Calculated properties

Within r2SCAN+rVV10, an Ag-for-Sb substitution in rhombohedral Sb$_{2}$Te$_{3}$ (R-3m, rhombohedral) is found to have a Bader charge of the Ag atom (defect charge -2) of 0.17 e.